crystal & symmetry & case & method & remark & result \\
\hline
monoclinic PtPdV$_{6}$Si$_{4}$ & Pm & - & r2SCAN & - & volume 13.4 Å³/atom \\
hexagonal LaAuSn & P6$_{3}$mc & - & LDA & doubtful: it includes the strain energy of another functional's geometry & formation energy -0.91 eV/atom \\
Mn2Fe5Zn & I4/mmm & - & r2SCAN & doubtful: it relaxed to a cell whose proportions differ from the given one's by over 8% & lowest optical phonon at the zone centre (negative if imaginary) 162.6 cm⁻¹ \\
CrRh5 & P4/mmm & -2.4% uniaxial strain along [100] & r2SCAN+rVV10 & - & density of states within about 0.2 eV of the Fermi level 1.078 states/eV per atom \\
NaBaHgBi & F-43m & - & MS2 & doubtful: it includes the strain energy of another functional's geometry & formation energy -0.61 eV/atom \\
cubic LiVIrAl & F-43m & - & PBEsol & - & formation energy -0.58 eV/atom \\
rhombohedral Hg$_{3}$BeS$_{4}$ & R3m & - & TASK & - & mean electron effective mass 0.13 m_e \\
Zr3Se2Te4 & P-3m1 & -2.25% biaxial strain in the (0001) plane & LDA & - & volume 25.9 Å³/atom \\